Within r²SCAN, SrGe2F11 (Ima2) is found to have a hole mass (along a) of 2.5 m_e, a hole mass (along c) of 9.1 m_e and a hole mass (along b) of 9.2 m_e.

Within r²SCAN, BiO₆Ru₂ (P3̄1m) is found to have a largest spin moment within a sphere of 1.29 μB.

Ca₂Mn₂Si₄O₁₁(OH)₄·2H₂O (C2) was studied in r2SCAN+U shifted to the HSE06 gap, where its onset of direct absorption at 1 per μm equals 3.78 eV, its calculated onset above band gap equals 0.60 eV, its onset of direct absorption at 10 per μm equals 4.62 eV, its direct absorption at 589 nm equals 0.00 per μm and its efficiency of an ideal solar cell 0.5 μm thick by direct absorption equals 0.8 %.

Within r2SCAN+rVV10, Cl₆GdLiRb₂ (Fm3̄m) is found to have an electron density of states mass of 26 m_e, an effective density of conduction states at 300 K of 3.4e+21 per cm³, a distance to the next conduction band of its spin of 0.06 eV, a distance to the conduction bottom of the other spin of 0.95 eV, a hole mass of 2.0 m_e and a hole density of states mass of 7.8 m_e.

AsS₃Te (P2₁/c) was studied in r2SCAN+rVV10 shifted to the HSE06 gap, where its refractive index at long wavelengths equals 3.60, its electronic permittivity equals 12.9, its refractive index at 589 nm equals 4.00, its birefringence at long wavelengths equals 0.605, its birefringence at 589 nm equals 2.232 and its onset of direct absorption at 1 per μm equals 0.48 eV.

Within r2SCAN+rVV10, SbTe₈V₄ (F4̄3m) is found to have a states at the Fermi level of 0.73 per eV per atom.

NiO₆RbS₂ (R3̄) was studied in HSE, where its sizes of the largest moments within atomic spheres (Ni) equals 1.68 μB.

B₂CaNi₃ (P6/mmm) was studied in r²SCAN, where its interband ε2 (3 eV) equals 6.1 and its interband ε2 (5 eV) equals 6.7.